Q: What does MS2 give for TiNbO4 (I-4m2)?
A: The theoretical band gap is 0.00 eV.

Task: estimate the PBE0@PBE result for a NaBiTe<sub>2</sub>(11-20) slab (R3m) (7.9-Å-thick slab).
Answer: theoretical band gap 2.21 eV

Q: What does DFT (PBEsol) give for the (100) surface of NbMoAs4 (C2/m) (16.8 Å film) (remark: doubtful: it includes the strain energy of another functional's geometry)?
A: The surface energy σ is 0.50 J/m^2.

Task: estimate the DFT (PBE) result for a Sr<sub>2</sub>HfO<sub>4</sub>(010) slab (Pbam) (15.5-Å-thick slab).
Answer: VBM depth below vacuum 4.31 eV

Task: estimate the PBE+D3 result for a neutral indium-site vacancy in InGa<sub>3</sub>Se<sub>2</sub>S<sub>2</sub> (P3m1) (32-atom supercell, elemental reference states) (remark: doubtful: it includes the strain energy of another functional's geometry).
Answer: energy of formation 2.41 eV

Q: What does DFT (PBE) give for a cobalt-on-nickel substitution (site 1 of 2) in BaHfNi<sub>4</sub>Al<sub>6</sub> (P6/mmm) (site fraction 1/12)?
A: The mean density of states in a window of roughly ±0.4 eV centred on E<sub>F</sub> is 0.635 states/eV per atom, the spin polarization near the Fermi level is -3.72 %, the total magnetic moment per cell is 0.474 Bohr magnetons and the largest atomic spin magnetic moment is 0.407 Bohr magnetons.

Task: estimate the DFT-LDA result for a bismuth-on-germanium substitution (3-fold site) in SnSi<sub>2</sub>CGe<sub>2</sub> (P3m1) (-2% biaxial strain in the (0001) plane (indexed on the ordered cell), 1 in 8) (remark: doubtful).
Answer: total magnetic moment per cell 0.239 Bohr magnetons and largest atomic spin magnetic moment 0.009 Bohr magnetons

Q: What does DFT (PBEsol) give for a phosphorus-on-arsenic substitution in GaAlNAs (P3m1) (site fraction 1/9)?
A: The mean density of states in a window of roughly ±0.4 eV centred on E<sub>F</sub> is 0.136 states/eV per atom.

Q: What does PBE+D3(BJ) give for an ultrathin sheet of ordered InTe<sub>0.5</sub>Se<sub>0.5</sub> (Cm) (1L nanosheet) (remark: doubtful)?
A: The VBM depth below vacuum is 5.61 eV.

Task: estimate the r2SCAN meta-GGA result for a thin film exposing the (001) face of MgSiO<sub>3</sub> (magnesium metasilicate) (around 7 angstroms thick, outermost oxygen swapped out for selenium).
Answer: VBM depth below vacuum 5.18 eV

Task: estimate the DFT (PBEsol) result for an ordered Ta<sub>0.5</sub>Nb<sub>0.5</sub>P(010) slab (Pc) (9.4-Å-thick slab).
Answer: vacuum work function 4.03 eV

Task: estimate the DFT-LDA result for Ca<sub>4</sub>PSbO (I4mm).
Answer: atomic volume 22.4 Å³/atom

Experimentally, GeO2 (P42/mnm) has a band gap of 4.68 eV (rutile).
Q: What does DFT-LDA give for rutile germanium(IV) oxide (P4<sub>2</sub>/mnm)?
A: The theoretical band gap is 1.53 eV.

Q: What does PET-MAD-S 1.6 (machine-learned potential) give for a Heusler LiPd<sub>2</sub>Ga(110) slab (Fm-3m) (4.2-Å-thick slab)?
A: The surface energy σ is 1.14 J/m^2.

Q: What does MACE-MPA-0+D3(BJ) (machine-learned potential) give for the (001) surface of karrooite (MgTi2O5) (Cmcm) (15.2 Å film)?
A: The surface energy σ is 1.47 J/m^2.

Q: What does DFT (PBEsol) give for Ba<sub>2</sub>Sr<sub>3</sub>CdO<sub>6</sub> (Pmm2) (remark: doubtful)?
A: The directionally averaged hole effective mass (harmonic mean) is 0.903 m0.